When gaseous guan (name: the neutral radical of the N,N'-diisopropyl-2-dimethylamidoguanidinato ligand) is calculated with G0W0@ωB97X-D3(BJ)//ωB97X-D3(BJ) (remark: not checked against measurements), the electron binding energy of occupied level 31, numbered downward from the highest with degenerate levels taken together is 29.8 eV.